First-principles data

- free-standing (001) slab of polar orthorhombic (Pca21) HfO2 with 6 cation layers, polar axis [001], 2 HF added to each side of the 26 Å² surface cell, positive and negative refer to the as-cut polarization: r2SCAN+rVV10 (remark: not checked against measurements; the film left that phase as it relaxed, and what it became depends on the search) excess stress per surface in the direction of the 5.01 Å cell edge (positive values tensile) -6.71 N/m, excess stress per surface transverse to the 5.01 Å cell edge (positive values tensile) -6.81 N/m, magnitude of the excess shear stress per face along the 5.01 Å cell edge 0.03 N/m